Calculated properties

We ran PET-OMat-S (machine-learned potential) on cubic lithium bismuthide (Fm-3m) (pressure: 2 GPa) and found that its average volume per atom is 17.8 A^3/atom.